DFT results

Compound; Symmetry; Case; Method; Remark; Energy of substitution [eV]
In4NPAs2; Pmm2; Sn substituting for In (next to 1 N), 1 in 16; BEEF-vdW; doubtful: it includes the strain energy of another functional's geometry; 0.31
cubic double perovskite Ba2YMoO6; -; La_Y defect, 1/4 substitution; DFT-r2SCAN; -; 1.46
ZrTiSe3Te; P3m1; Ga substituting for Ti, 1 in 4; rVV10; -; 2.23
rhombohedral MgCrO3; R-3; Sc_Cr defect, 1/8 substitution; r²SCAN+rVV10; doubtful: it includes the strain energy of another functional's geometry; -3.04
trigonal La6RhCo2; P-31m; Zr_La defect, 1/18 substitution; DFT-PBEsol; -; 0.66
BaPdTe; P63/mmc; Sr substituting for Ba, 1 in 8; vdW-DF2; doubtful: it includes the strain energy of another functional's geometry; 0.29
orthorhombic Ru3PtAl4; Pmmm; Zn_Al defect (next to 6 Al and 8 Ru), 1/16 substitution; DFT-PBEsol; -; 1.66
orthorhombic LaPd2Sb2; Cmme; Ca_La defect, 1/6 substitution; DFT-PBEsol; -; 0.96
monoclinic BaAs2; Pc; Pb_As defect (site 4 of 6), 1/24 substitution; DFT-PBEsol; doubtful; 1.01
β-tungsten diphosphide; -; S_P defect (4-fold site), 1/24 substitution; DFT (LDA); doubtful: it includes the strain energy of another functional's geometry; 0.02
Cd2Zn4SSe5; Cm; Al substituting for Zn (site 4 of 4), 1 in 12; DFT-PBEsol; doubtful; 0.74
LaRhP; I41md; Sb substituting for P, 1 in 10; r²SCAN-L; doubtful: it includes the strain energy of another functional's geometry; 1.05
monoclinic In3AlAs2Sb2; Cm; Se_Sb defect (site 1 of 4), 1/8 substitution; optPBE-vdW; doubtful: it includes the strain energy of another functional's geometry; -0.60
rhombohedral Ti3Ni4; R-3; Zr_Ti defect, 1/12 substitution; DFT-PBEsol; -; 0.05
rhombohedral aluminum carbide; -; Rh_Al defect (4-fold site), 1/28 substitution; SevenNet-0 (machine-learned potential); -; 1.51
tetragonal dicobalt boride; I4/mcm; Pd_Co defect, 1/16 substitution; DFT-r2SCAN; doubtful; 0.96
rhombohedral Nb3Mo3CuAl; R3; Au_Cu defect, 1/4 substitution; PET-MAD-S 1.6 (machine-learned potential); -; -0.73
trigonal Ga5Al3P3As5; P3m1; Si_Ga defect (site 1 of 5), 1/15 substitution; DFT-PBEsol; -; 1.31
monoclinic Mg2Pb5S4Se3; Cm; P_Se defect (site 2 of 3), 1/9 substitution; BEEF-vdW; doubtful: it includes the strain energy of another functional's geometry; 2.03
Zr2Ta2MoC5; Cm; Sn substituting for Ta (site 1 of 2), 1 in 6; r²SCAN+SOC; doubtful: it includes the strain energy of another functional's geometry; 5.62
Y2PdGa; Fm-3m; Hf substituting for Y, 1 in 16; DFT-HSE06; -; 0.42
tetragonal strontium orthostannate; P4_2/ncm; Ba_Sr defect, 1/8 substitution; DFT-PBEsol; -; 0.23
tetragonal LaIr2B2N; I4/mmm; P_N defect, 1/5 substitution; r²SCAN+D3(BJ)+SOC; -; 2.10
hexagonal TaW3S2Se6; P-6m2; P_Se defect (site 1 of 3), 1/18 substitution; SCAN+rVV10; doubtful: it includes the strain energy of another functional's geometry; 1.39